Simulation summary

Task: estimate the DFT-LDA result for h-boron nitride (#194) (initial structure: P63/mmc).
Answer: calculated band gap 3.99 eV
Experiment gives it a band gap of 6.1 eV (h-BN).

Task: estimate the evGW@r2SCAN result for hexagonal ZnMg$_{2}$O$_{3}$ (#187) ((0001)-plane biaxial strain: +1%).
Answer: calculated band gap 4.86 eV

Task: estimate the DFT (PBEsol) result for trigonal In$_{2}$Ni$_{2}$Sb (#164).
Answer: calculated band gap 0.00 eV

Q: What does HISS give for orthorhombic Pb$_{2}$RbCsBr$_{6}$ (#31)?
A: The calculated band gap is 3.96 eV.